DFT (r2SCAN) run on intermetallic RhCu2Al (#123) finished: density = 8.519 g/cm³, mean distance to the nearest neighbour = 2.526 Å, lattice constant a = 3.573 Å, lattice constant c = 3.924 Å, mean distance from the Rh site to its 12 nearest neighbours = 2.611 Å
DFT (r2SCAN) run on MoFe2Ni (P4/mmm), at 2.5 GPa (remark: doubtful) finished: net moment = 0.5 μB per atom
WC run on YLaSi2 (yttrium lanthanum silicide) (#26), on the lattice of CaLaSi2 finished: density of states within about 0.2 eV of the Fermi level = 0.692 states/eV per atom
hybrid DFT (HSE06) run on AgCuCdSnSe3S (P1) finished: volume = 26 Å³ per atom
r2SCAN-L run on ordered Ta0.5Nb0.5WC (#156) (remark: doubtful: it includes the strain energy of another functional's geometry) finished: energy of formation = -0.3 eV per atom
hybrid DFT (HSE06) run on intermetallic LaCo2Al (#166) finished: density of states within about 0.2 eV of the Fermi level = 0.489 states/eV per atom, spin polarisation near the Fermi level = -23.36 %, largest spin moment on one atom = 2.005 μB
mBEEF run on Ga2NAs (#160) finished: volume = 17 Å³ per atom
DFT (PBEsol) run on FeCo4 (R-3m), on the lattice of IrCo4 finished: net moment = 1.8 μB per atom [measured: unstrained Fe0.2Co0.8 (alloy): saturation moment per atom 1.95 μB]
DFT (PBEsol) run on intermetallic Mg4PtCu (#97) finished: resistivity at 300 K = 7 μΩ cm
DFT (PBEsol) run on HfPtGe2 (hafnium platinum germanide) (#129) (remark: without LO-TO splitting) finished: top optical phonon = 216 cm⁻¹
DFT (PBEsol) run on Ba2GaSbO6 (Fm-3m) (remark: without LO-TO splitting) finished: top optical phonon = 710 cm⁻¹
DFT (r2SCAN) run on intermetallic TaCu2Al (#123) finished: volume = 14 Å³ per atom
hybrid DFT (HSE06) run on A15 Fe finished: net moment = 3.0 μB per atom [measured: Fe (α, bcc, Im-3m): saturation moment per atom 2.21 μB]
PET-OMat-S (machine-learned potential) run on ZnCuSb2 (zinc copper antimonide) (#38) finished: lowest optical phonon at the zone centre (negative if imaginary) = 69.89 cm⁻¹
DFT (PBEsol) run on stannite Cu2ZnGeSe4 (#121), +2% biaxial strain in the (001) plane (remark: without LO-TO splitting) finished: top optical phonon = 252 cm⁻¹
PET-OMAD-S (machine-learned potential) run on LuCuS2 (lutetium copper sulfide) (#113) finished: energy of formation = -1.3 eV per atom